{"formula": "Li2KAgF4", "sg": "I-4", "xc": "DFT-PBE", "mean electron mass [m_e]": 0.67}
{"formula": "Ge2Sb4Se3Te5", "sg": "Cm", "xc": "r²SCAN+rVV10", "remark": "doubtful", "mean electron mass [m_e]": 0.23}
{"formula": "ZrSnGe4Si2O16", "sg": "Cm", "xc": "TASK", "mean electron mass [m_e]": 0.39}
{"formula": "Ca3MgTe8", "sg": "R-3", "xc": "DFT-PBE", "remark": "doubtful", "mean electron mass [m_e]": 0.87}
{"formula": "ZnIn2Te2Se2", "sg": "Fmm2", "xc": "rSCAN", "remark": "doubtful", "mean electron mass [m_e]": 0.20}
{"formula": "Hf3ZrO8", "sg": "P1", "xc": "AM05", "mean electron mass [m_e]": 1.89}
{"formula": "orthorhombic GeS", "sg": "Pnma", "case": "sheet, 3 layers", "xc": "DFT (LDA)", "remark": "doubtful", "mean electron mass [m_e]": 1.66}
{"formula": "ZrSi2N4", "sg": "P2_1/m", "xc": "DFT-r2SCAN", "remark": "doubtful", "mean electron mass [m_e]": 1.74}
{"formula": "Mg2CdSnZn4O8", "sg": "P1", "xc": "mBJ", "remark": "doubtful", "mean electron mass [m_e]": 0.98}
{"formula": "MgCdCl4", "sg": "P2/c", "xc": "PBE+D3(BJ)", "mean electron mass [m_e]": 0.47}
{"formula": "SnGe7Se5Te2S", "sg": "Pm", "xc": "DFT (LDA)", "mean electron mass [m_e]": 0.22}
{"formula": "ScGaInAlO6", "sg": "Cm", "xc": "DFT-PBEsol", "mean electron mass [m_e]": 0.33}
{"formula": "GeSb2S2Te2", "sg": "R3m", "case": "free-standing 2D crystal, 1 layer", "xc": "r²SCAN+rVV10", "mean electron mass [m_e]": 0.16}
{"formula": "SrPbTi2O6", "sg": "I-42m", "xc": "DFT-PBEsol", "remark": "doubtful", "mean electron mass [m_e]": 0.62}
{"formula": "Ge2SSe", "sg": "Pm", "xc": "GLLB-SC", "mean electron mass [m_e]": 0.27}
{"formula": "WMo3SeSTe6", "sg": "Pm", "xc": "rev-vdW-DF2", "remark": "doubtful", "mean electron mass [m_e]": 0.52}
{"formula": "CdTeMoO6", "sg": "P-42_1m", "xc": "SCAN", "remark": "doubtful: the result may have an error that comes from the set-up or the analysis", "mean electron mass [m_e]": 1.76}
{"formula": "MgZnSe2", "sg": "P3m1", "xc": "PBE+D3", "mean electron mass [m_e]": 0.13}
{"formula": "BVS4", "sg": "I-4", "xc": "DFT-PBE", "mean electron mass [m_e]": 0.78}
{"formula": "Be2Br3Cl", "sg": "Cm", "xc": "r²SCAN+D3(BJ)", "mean electron mass [m_e]": 0.56}
{"formula": "Mg3Cd5Zn2S6Se4", "sg": "P1", "xc": "DFT-PBEsol", "mean electron mass [m_e]": 0.15}
{"formula": "ScAl2InN4", "sg": "Cmmm", "xc": "optB88-vdW", "remark": "doubtful", "mean electron mass [m_e]": 0.33}
{"formula": "bismuth oxybromide", "sg": "Pnma", "xc": "DFT-PBEsol", "mean electron mass [m_e]": 0.58}
{"formula": "Hf2S3Se", "sg": "Cm", "xc": "rVV10", "remark": "doubtful", "mean electron mass [m_e]": 0.51}
{"formula": "Sc4InN5", "sg": "C2/m", "xc": "DFT (LDA)", "mean electron mass [m_e]": 0.40}
{"formula": "In3GaSe2S2", "sg": "P3m1", "xc": "PBEsol+D3(BJ)", "mean electron mass [m_e]": 0.10}
{"formula": "Ga2ScInO6", "sg": "P1", "xc": "DFT-r2SCAN", "mean electron mass [m_e]": 0.32}
{"formula": "MoSeTe", "sg": "R3m", "xc": "DFT-r2SCAN", "mean electron mass [m_e]": 0.59}
{"formula": "brucite MgH2O2", "sg": "P-3m1", "xc": "optB86b-vdW", "mean electron mass [m_e]": 0.44}
{"formula": "SnPb3Te4", "sg": "Pm-3m", "xc": "r²SCAN+rVV10", "remark": "doubtful: the gap is so narrow that the bands may be inverted", "mean electron mass [m_e]": 0.09}
{"formula": "AlInPO5", "sg": "P1", "xc": "revPBE+D3(BJ)", "mean electron mass [m_e]": 1.14}
{"formula": "BiSbTe3", "sg": "P2/m", "xc": "r²SCAN+D3(BJ)", "mean electron mass [m_e]": 0.12}